{"compound": "trigonal SnS2(0001)/hexagonal MoTe2(0001) stack", "method": "r²SCAN+rVV10", "W_sep [J m⁻²]": 0.303, "smallest cross-interface atomic separation [angstrom]": 3.86, "interface dipole Δ [eV]": 0.271}
{"compound": "cubic CaSe(100)/cubic AlP(110) stack", "method": "r²SCAN+rVV10", "W_sep [J m⁻²]": 0.403, "smallest cross-interface atomic separation [angstrom]": 2.53, "interface dipole Δ [eV]": -1.26}
{"compound": "interface of In0.375Al0.625P with GaAs on GaAs(001)", "method": "HSE06 + SOC", "conduction band offset E_c(second layer) − E_c(first layer) [eV]": -0.0372, "valence band offset E_v(first layer) − E_v(second layer) [eV]": -0.800, "calculated band gap of the first layer [eV]": 2.14, "calculated band gap of the second layer [eV]": 1.30}
{"compound": "Fm-3m K2SnCl6(100) on I4/mmm CaO2(001)", "method": "r²SCAN+rVV10 with HSE06 band edges", "valence band offset E_v(film) − E_v(substrate) [eV]": -0.468, "conduction band offset E_c(film) − E_c(substrate) [eV]": -1.88}
{"compound": "cubic PbS(100)/hexagonal perovskite Ba5Ta4O15(0001) stack", "method": "r²SCAN+rVV10", "W_sep [J m⁻²]": 0.527, "smallest cross-interface atomic separation [angstrom]": 2.53, "interface dipole Δ [eV]": 1.42}
{"compound": "Fm-3m Pt(100) on Pm-3m NdHg(100), fit 4", "method": "r²SCAN+rVV10", "W_sep [J m⁻²]": 4.73, "smallest cross-interface atomic separation [angstrom]": 2.66, "Φ(film) − Φ(substrate) [eV]": 2.61}
{"compound": "trigonal TiS2(0001)/InSe(0001) [P63/mmc] stack", "method": "r²SCAN+rVV10", "W_sep [J m⁻²]": 0.242, "smallest cross-interface atomic separation [angstrom]": 3.43, "interface dipole Δ [eV]": 0.363}
{"compound": "Fm-3m Pb(111) on P42/mnm TiO2(100)", "method": "r²SCAN+rVV10", "remark": "this method failed a lab check: work of separation", "W_sep [J m⁻²]": 0.534}